DFT results

cubic SrPt (Fm-3m) | DFT (r2SCAN) | volume 28.6 Å³/atom
Ba2CO4 (Pnma), element: O, temperature: 1200, vacancies: 2 | PET-MAD corrected by r2SCAN, by classical dynamics (remark: an upper limit, from simulated cells that differ widely) | log10 of O's tracer diffusion coefficient (or its upper limit) at 1200 K with 2% of its sites empty, in dynamics under a potential corrected by DFT -7.94 cm²/s
cubic Cu3TiTe4 (311) (P-43m) | r2SCAN+rVV10 | surface energy 0.66 J/m2
orthorhombic Si2H2S3 (Pnma), P substitutional on S | the study of a defect (r2SCAN+rVV10, along one configuration coordinate) | room-temperature width of the acceptor's emission band 0.48 eV | defect's Huang-Rhys factor 11.8